{"compound": "monoclinic Ge8SnSi", "space_group": "Cm", "method": "rev-vdW-DF2", "remark": "doubtful: it includes the strain energy of another functional's geometry", "mixing energy relative to Ge4Si and Ge4Sn in the C2/m structure [meV/atom]": 7.585}